First-principles data

compound & symmetry & theory & lowest optical phonon at the zone centre (negative if imaginary) [cm⁻¹] \\
\hline
trigonal Ag$_2$Au$_7$ & P$\bar{3}$1m & PBEsol & 45.47 \\
monoclinic Co$_2$Sc$_3$Si$_4$ & C2/m & MACE-MPA-0 (machine-learned potential) & 121.6 \\
hexagonal Co$_6$Sn$_6$Ti & P6/mmm & PBEsol & 68.43 \\
tetragonal CuGa$_4$Y$_5$ & P4/mmm & PBEsol & 51.08 \\